Within a learned potential, quasi-harmonic to first order, on a structure that the potential relaxed and DFT didn't, cubic B₂S₃Si (Im3̄) is found to have a mean linear thermal expansivity at 300 K calculated with a machine-learned force field (MLFF) of 1.1 ppm/K, a mean linear thermal expansion coefficient from 300 to 1000 K predicted by a machine-learning potential of 2.5 ppm/K, a thermodynamic Grüneisen parameter at 300 K computed with a machine-learned interatomic potential of 0.080, an αV KT (300 K, ML potential) of 0.10 MPa/K, an a-axis CTE at 300 K (MLIP) of 1.1 ppm/K and a linear thermal expansivity parallel to b at T = 300 K (machine-learned force field) of 1.1 ppm/K.